DFT results

Within DFT-r2SCAN, In2Sn2O7 (space group Fd-3m) is found to have a shear modulus of 81 GPa and an elastic modulus (E) of 212 GPa. calciotantite (CaTa4O11) was studied in DFT-r2SCAN, where its shear modulus equals 57 GPa and its elastic modulus (E) equals 155 GPa. YPd5Bi2 (space group I4/mmm) was studied in DFT-r2SCAN, where its shear modulus equals 21 GPa and its elastic modulus (E) equals 55 GPa. Within DFT-r2SCAN, KPdSe (space group P2_1/c) is found to have a shear modulus of 9 GPa and an elastic modulus (E) of 23 GPa.